Simulation summary

## Lu6 O12 Ru1 [#148]
AM05 results
density of states within about 0.4 eV of the Fermi level: 0.358 states/eV per atom
spin polarisation near the Fermi level: 48.50 %
largest spin moment on one atom: 1.327 μB

## Ruddlesden-Popper SrGd2Al2O7, neutral point defect v_Gd, supercell size: 48 atoms, reference: pure elements
DFT-PBEsol results
formation energy: 12.03 eV